First-principles data

| Crystal | Space group | System | Method | Lowest Γ-point phonon frequency excluding acoustic modes (imaginary reported as negative) [cm⁻¹] |
|---|---|---|---|---|
| Fe3Ni4Ge | P4/mmm | at 8 GPa | r²SCAN | 140.3 |